First-principles data

CrCu2In (space group Fm-3m) by WC => net moment 0.83 μB/atom
NbRuCoAl (space group F-43m) by MACE-MPA-0 (machine-learned potential) => volume 14.1 Å³/atom
Mg2CoZn3 (space group R-3m) by MACE-MPA-0 (machine-learned potential) => energy of formation -0.15 eV/atom
MoWCo8Pt2 (space group P-4m2), 1 + 1 superlattice by DFT-PBEsol => net moment 0.45 μB/atom
PbZr3 (space group I4/mmm) by RPA@r2SCAN => energy of formation -0.21 eV/atom
Cd4MgHgSe4Te2 (space group Pmm2), 1 + 1 superlattice by MS2 (remark: doubtful: it includes the strain energy of another functional's geometry) => energy of formation -0.56 eV/atom
SnGeTe2, free-standing 2D crystal, two layers, parallel, Sn over Te by rev-vdW-DF2 (remark: doubtful) => work function 4.95 eV
TaVSi4 (space group P4/nmm), 2 + 2 superlattice by rMS-RPBEl => energy of formation -0.37 eV/atom
RuNiAu2 (space group P4mm) by DFT-PBEsol => volume 14.4 Å³/atom
Ti2TaVN2 (space group P4mm) by DFT (r2SCAN) => energy of formation -1.29 eV/atom
Ag3Al (space group Pmmn) by DFT (r2SCAN) => density of states within about 0.4 eV of the Fermi level 0.294 states/eV per atom
Ti6TlInN2 (space group P4/mmm), 1 + 1 superlattice by LAK => density of states within about 0.4 eV of the Fermi level 1.005 states/eV per atom
A15 Mo3Si (space group Pm-3n) by HSEsol (remark: doubtful: the k-mesh, or the interpolation on it, may be too coarse) => density of states within about 0.4 eV of the Fermi level 0.383 states/eV per atom
Mn2Co2SiGe (space group P-6m2), 1 + 1 superlattice by MACE-MPA-0 (machine-learned potential) => energy of formation -0.33 eV/atom
MgCdC3 (space group P2/m), 1 + 1 superlattice by DFT (r2SCAN) => onset of strong absorption (10 per μm) 1.962 eV, reflectance at 589 nm 37.72 %, refractive index at 589 nm 3.908, extinction coefficient at 589 nm 1.005, refractive index at 193 nm 1.733, extinction coefficient at 193 nm 1.356
Ga4Se4TeS (space group Pmm2), 2 + 2 superlattice by DFT (r2SCAN) => calculated band gap 2.11 eV